monoclinic Hg2CdS3 (Cc); r2SCAN+rVV10; electron density of states mass: 0.051 m_e; effective density of conduction states at 300 K: 2.9e+17 per cm³; distance to the next conduction band: 1.83 eV; hole mass: 0.78 m_e; hole density of states mass: 1.8 m_e; effective density of valence states at 300 K: 6.3e+19 per cm³
famatinite-type Cu3AsSe4; r2SCAN; band centre from the Fermi level (filled shells, Se 4p): -3.90 eV
tetragonal PrGa6 (P4/nbm); r2SCAN; states at the Fermi level per eV per atom of its element (Pr 5d): 0.27; states at the Fermi level per eV per atom of its element (Ga 4s): 0.026; states at the Fermi level per eV per atom of its element (Ga 4p): 0.074
orthorhombic CsLiThO3 (Cmcm); r2SCAN + spin-orbit coupling; valence spin splitting: 0.00 meV; valence spin splitting coefficient α: 0.00 eV Å; conduction spin splitting: 0.00 meV; conduction spin splitting coefficient α: 0.00 eV Å
tetragonal Mg30CrTiO32 (P4/mmm); r2SCAN+U; mean Bader basin volume (Mg): 4.5 Å³; mean Bader basin volume (Cr): 9.2 Å³; mean Bader basin volume (Ti): 9.6 Å³; mean Bader basin volume (O): 14.0 Å³
Rh4GaAs (Pmc21); r2SCAN; nearest neighbours (Rh–As): 2.44 Å; nearest neighbours (Rh–Ga): 2.49 Å
Tl3Y2BiSe6 (C2/m); HSE06; theoretical band gap: 1.15 eV
monoclinic Ba2RhZnN (P2_1/m); r2SCAN+rVV10; interband ε2 (0.5 eV): 16; interband ε2 (0.75 eV): 11; interband ε2 (1 eV): 8.5; interband ε2 (1.25 eV): 10; interband ε2 (1.5 eV): 17; interband ε2 (2 eV): 11